First-principles data

crystal, symmetry, system, functional, remark, result
RbKLi₂Se₂, "P4mm, tetragonal", ε_biax = -3% in the (110) plane, HSE06, -, calculated band gap 3.51 eV
LaRu₂Ge₂, "I4/mmm, tetragonal", -, WC, -, calculated band gap 0.00 eV
NaNiCl₃, "R-3, rhombohedral", -, MACE-MPA-0 (machine-learned potential), -, energy of formation -1.14 eV per atom
Ba₃Sc₂Cu₂O₅S₂, "I4/mmm, tetragonal", -2.25% strain applied along the [001] axis, r2SCAN, -, lowest optical phonon at the zone centre (negative if imaginary) 43.81 cm⁻¹; mean electronic relative permittivity 5.377; long-wavelength refractive index (mean over directions) 2.319
Ta₆Mn₄CoPd, "I4/mmm, tetragonal", -, r2SCAN, without LO-TO splitting, top optical phonon 293 cm⁻¹
Pt₂RhCu₃, "P4/mmm, tetragonal", -, HISS, -, calculated band gap 0.00 eV
TiTaSi2, Pmc21, -, TPSS, -, energy of formation -0.66 eV per atom
MgVO₂, "C2/m, monoclinic", "uniaxial [100] strain of +2%, laterally clamped", MACE-MPA-0+D3(BJ) (machine-learned potential), -, "highest zone-centre vibration of the computed cell 470.9 cm⁻¹; energy relative to the unstrained cell 3.417 meV/atom; uniaxial stress, positive in tension 5.224 GPa"
CuSn₂, "Fm-3m, cubic", with the lattice vectors of IrSn₂, vdW-DF-cx, without LO-TO splitting, top optical phonon 139 cm⁻¹
WMoS₄, "P-6m2, hexagonal", ε_biax = +1.5% in the (0001) plane, vdW-DF3-opt2, -, "energy relative to the unstrained cell 6.574 meV/atom; mean in-plane stress, positive in tension 4.062 GPa"
YScIn₂N₄, "P2/m, monoclinic", ε_biax = +2.4% in the (001) plane, r2SCAN, -, "energy relative to the unstrained cell 17.54 meV/atom; mean in-plane stress, positive in tension 9.037 GPa"
TiNiGe, "P-6m2, hexagonal", with the lattice vectors of TiIrGe, PBEsol, doubtful, largest spin moment on one atom 0.000 μB